DFT results

At the r2SCAN-D4//ωB97X-D3(BJ) level, the polar dissociation of an isolated SbOCl molecule to SbCl⁺ and O⁻ by electron impact (remark: not checked against measurements) shows an Eth (thermochemical, 0 K) of 11.50 eV.

According to r2SCAN+rVV10//PBE0-D3(BJ), the gas-phase reaction Al(CH3CH(CH2)CH3)2(dmap) → Al(CH3CH(CH2)CH3)(dmap) + CH3CH(CH2)CH3 (dmap: 1-dimethylamino-2-propoxide) (remark: not checked against measurements) has a reaction enthalpy at 298 K of 314.5 kJ/mol.